Simulation summary

The reaction NH2* + H* → NH* + H2(g) (elimination from an adsorbed fragment; the group's H leaves with the other site's H) at two neighbouring top atoms (Al-NH2 and Al-H) on otherwise H-covered AlN(0001) (H on three top atoms in four, 1.00 nm² cell) was studied in HSE06-D3(BJ)//r²SCAN+rVV10 (remark: not checked against measurements; the surface rearranged as it relaxed), where its reaction energy (to the separated products) equals 1.05 eV, its reaction energy (to the adsorbed products, before desorption) equals 0.66 eV and its desorption energy of the gaseous product equals 0.40 eV.

Within optB88-vdW//rev-vdW-DF2, *CH₂OH → *CH₂ + *OH on the Si-terminated (10-12) facet of NbSi₂ (remark: not checked against measurements) is found to have a reaction energy (each species adsorbed separately) of -1.43 eV.

The reaction [C5H7O2]* + HfCl4 → Cl* + [C5H7O2]HfCl3 at a full inhibitor layer of acetylacetone (enol) (bound by Hacac + NH2* → C5H7O2* + NH3; 3.4 per nm²), less one molecule per cell, on amorphous Si3N4 with 4.3 NH2 and 4.3 NH per nm² (1.16 nm² cell) was studied in rev-vdW-DF2//r²SCAN+rVV10 (remark: not checked against measurements; its edge-sharing tetrahedra may be unusually reactive; one patch of a glass that a learned potential made; the separated products may be too high; the slab has a lower form), where its reaction energy (from the separated reactants to the separated products) equals -0.31 eV.

the reaction Ru(C2H5)Cp(CO)2* + O* → Ru(cyclo[CCHCHCHCH])(C2H5)(CO)2* + OH* on Ru(10-15) was studied in RPBE//rev-vdW-DF2 (remark: this method puts whole depositions too far uphill), where its reaction energy (each species adsorbed separately) equals -0.69 eV.

Within r²SCAN+rVV10//rev-vdW-DF2, CCHCHCHCO* → CCHCHCHC* + O* on Rh(111) precovered with 7.9 O/nm² (surface cell area 1.01 nm²) (remark: not checked against measurements; the layer rearranges into a higher form than its reference, and a lower one may exist; the search may have missed a lower arrangement of the layer; the slab's lower magnetic state isn't used) is found to have a reaction energy (each species adsorbed separately) of 0.69 eV.

The reaction SiH4 → SiH3* + H* (opening one of the surface's Si-Ge bonds) on Cl/Si₀.₅Ge₀.₅(100)-(2×1) (two Cl per dimer, one on each atom) (1.22 nm² supercell) was studied in optB88-vdW//r²SCAN+rVV10 (remark: not checked against measurements; one random arrangement of the alloy), where its reaction energy (from the separated reactants to the adsorbed products) equals 0.33 eV.

The reaction tBuCOOH → O2CtBu* + H* (by O-H scission; tBuCOOH = pivalic acid) on a-HfO₂ (6.7 OH/nm²) (1.19 nm² supercell) was studied in ωB97M-V//r²SCAN+rVV10 (remark: not checked against measurements; one patch of a glass that a learned potential made; other bonds change too), where its reaction energy (from the separated reactants to the adsorbed products) equals -1.74 eV.

Within RPBE//rev-vdW-DF2, the surface step CH₃C(O)NC* + O* → CH₂C(O)NC* + OH* on the (111) face of nickel (remark: not checked against measurements) is found to have a reaction energy (each species adsorbed separately) of 1.43 eV.

Within r²SCAN+rVV10//rev-vdW-DF2, *CH₃OH → *CH₃ + *OH on the Al-terminated (110) facet of Al₃Ti (remark: not checked against measurements) is found to have a reaction energy (each species adsorbed separately) of -1.28 eV.

acac* + HCOOH* → Hacac* + HCOO* on Mo(111) (Hacac: acetylacetone (enol), acac: acetylacetonate) was studied in RPBE//rev-vdW-DF2 (remark: not checked against measurements), where its reaction energy (each species adsorbed separately) equals -0.01 eV.

the reaction Co(iPr-dad)2* → Co(CH3CH(CH3)NCHCNCH(CH3)CH3)(iPr-dad)* + H* on Si-terminated CoSi2(111) (iPr-dad: 1,4-diisopropyl-1,4-diazabutadiene) was studied in optB88-vdW//rev-vdW-DF2 (remark: this method puts whole depositions too far uphill; close to its periodic image, so may depend on the cell's size), where its reaction energy (each species adsorbed separately) equals -2.33 eV.

The reaction Al-O + NH3 → Al-NH2 + H-O of one molecule with one Al-O bond in HfAl₂O₅ in the amorphous state (single typical site: bond length 1.82 Å, Al under attack with 5 O neighbors, departing O with 3 Al neighbors and angles to the bond of 98° and 132°) was studied in r²SCAN+rVV10 (remark: this method missed its lab check on reaction energies; a learned potential made the glass; other bonds change too; the search is unsure in glasses with a metal; the attacked bond doesn't fully break), where its reaction energy (from the free gas and the empty glass, negative if favourable) equals 1.50 eV.

Within RPBE//rev-vdW-DF2, the elementary step BH₂* + * → BH* + H* on W(110) (remark: not checked against measurements) is found to have a reaction energy (each species adsorbed separately) of -0.06 eV.

Within r²SCAN+rVV10, the reaction Si-H* + RuCpEt(CO)2 → Si-RuEt(CO)2* + CpH (RuCpEt(CO)2 = dicarbonyl(cyclopentadienyl)(ethyl)ruthenium) on H-terminated Si(100)-(2×1), one H per surface dimer atom (1.18 nm² supercell) (remark: not checked against measurements) is found to have a reaction energy (from the separated reactants to the adsorbed products) of 0.60 eV, a reaction energy (from the separated reactants to the separated products) of 1.28 eV and a desorption energy of the gaseous product of 0.67 eV.

Within rev-vdW-DF2//r²SCAN+rVV10, the etch step *PtF3 + *F → PtF4(g) (the Pt is an adatom, and takes F from the terrace) on Pt(111) + 8.4 F nm⁻² (terrace) (1.07 nm² surface cell) (remark: not checked against measurements; its electronic state is in doubt) is found to have a reaction energy (to the adsorbed products, before desorption) of -0.18 eV and a reaction energy (to the adsorbed product in its lowest form found) of -0.35 eV.

Within r²SCAN+rVV10//rev-vdW-DF2, the reaction Ru(acac)2(CO)2* → Ru(acac)(CO)2* + acac* on Al-terminated RuAl(100) (acac: acetylacetonate) (remark: this method puts whole depositions too far uphill) is found to have a reaction energy (each species adsorbed separately) of -1.98 eV.